compound  symmetry  case  functional  remark  result
hexagonal cadmium selenide  -  (11-20) biaxial strain, ε = -1.6%  PBEsol  -  E(ε) − E(0) 3.272 meV atom⁻¹; mean in-plane stress σ_∥ (positive = tensile) -1.033 GPa
magnetite (Fe3O4)  Fd-3m  -0.8% biaxial strain in the (001) plane  SevenNet-0 (machine-learned potential)  -  E(ε) − E(0) 0.566 meV atom⁻¹; mean in-plane stress σ_∥ (positive = tensile) -0.985 GPa
rutile titanium dioxide  -  (100) biaxial strain, ε = -3%  LDA  -  E(ε) − E(0) 16.73 meV atom⁻¹; mean in-plane stress σ_∥ (positive = tensile) -8.989 GPa
hexagonal sodium magnesium phosphide NaMgP  P63mc, no. 186  (0001) biaxial strain, ε = +0.75%  PBEsol  -  E(ε) − E(0) 1.044 meV atom⁻¹; mean in-plane stress σ_∥ (positive = tensile) 0.884 GPa
monoclinic Sn3GeSi2N8  Pm, no. 6  (100) biaxial strain, ε = +0.5%  SevenNet-l3i5+D3(BJ) (machine-learned potential)  -  E(ε) − E(0) 0.347 meV atom⁻¹; mean in-plane stress σ_∥ (positive = tensile) 0.792 GPa
AgAl3  P4/mmm  -3% biaxial strain in the (001) plane  EAM (force field)  -  E(ε) − E(0) 10.38 meV atom⁻¹; mean in-plane stress σ_∥ (positive = tensile) -3.314 GPa
B2 ErZn  -  -2% uniaxial deformation along [110]  PET-OMat-S (machine-learned potential)  -  E(ε) − E(0) 2.456 meV atom⁻¹; stress along the uniaxial loading direction (positive for tension) -1.759 GPa
ferroelectric LiTaO3  R3c  -1.2% biaxial strain in the (11-20) plane  PET-OMAD-S+D3(BJ) (machine-learned potential)  -  E(ε) − E(0) 2.841 meV atom⁻¹; mean in-plane stress σ_∥ (positive = tensile) -3.760 GPa
Ti2Pt2GeSi  P-4m2  +1.5% biaxial strain in the (001) plane, other dimensions held  PET-OMat-S (machine-learned potential)  -  E(ε) − E(0) 8.104 meV atom⁻¹; mean in-plane stress σ_∥ (positive = tensile) 4.788 GPa
cubic Pt3Hg intermetallic  Pm-3m, no. 221  (111) biaxial strain, ε = +0.8%  PET-OMAD-S (machine-learned potential)  -  E(ε) − E(0) 1.489 meV atom⁻¹; mean in-plane stress σ_∥ (positive = tensile) 1.857 GPa
orthorhombic hafnium zirconium niobium oxide Hf2ZrNbO8  Pmm2, no. 25  (001) biaxial strain, ε = -1.5%  SevenNet-l3i5 (machine-learned potential)  -  E(ε) − E(0) 8.506 meV atom⁻¹; mean in-plane stress σ_∥ (positive = tensile) -8.020 GPa
rhombohedral HgZnSSe  R3m, no. 160  (0001) biaxial strain, ε_∥ = +3%, ε_⊥ = 0  PBEsol  -  E(ε) − E(0) 16.36 meV atom⁻¹; mean in-plane stress σ_∥ (positive = tensile) 3.709 GPa
cubic BaTiO3  Pm-3m  +2.25% shear strain between [110] and [001]  PBE  doubtful: it includes the strain energy of another functional's geometry  E(ε) − E(0) 2.560 meV atom⁻¹
orthorhombic Ta2Nb4AsP5  Imm2, no. 44  +3% uniaxial deformation along [001]  PBEsol  -  E(ε) − E(0) 8.086 meV atom⁻¹; stress along the uniaxial loading direction (positive for tension) 5.670 GPa
CuAu-ordered Ga2AsSb  -  (001) biaxial strain, ε = +2%  PBEsol  -  E(ε) − E(0) 5.471 meV atom⁻¹; mean in-plane stress σ_∥ (positive = tensile) 1.728 GPa
hexagonal zirconium molybdenum sulfide ZrMoS4  P-6m2, no. 187  (0001) biaxial strain, ε_∥ = +3%, ε_⊥ = 0  rev-vdW-DF2  -  E(ε) − E(0) 23.09 meV atom⁻¹; mean in-plane stress σ_∥ (positive = tensile) 6.029 GPa